periclase (magnesium oxide), Ga–H complex (Ga_Mg–H_i), charge +1, spin 1/2, about C4v symmetry, nucleus: Mg with 6 O at 1.93 to 2.12 Å, 2.97 Å from the atom with the most spin; r2SCAN on HSE06 geometries (remark: this charge is never the stable one); magnesium-25 quadrupole coupling constant eQV_zz/h: -6.96 MHz; local spin population from Voronoi analysis: 0.012 electrons